At the PBE0 level, Zn4S3Te [R3m] (-4.5% uniaxial strain along [0001]) (remark: without LO-TO splitting) shows a top zone-centre optical mode of 352 1/cm.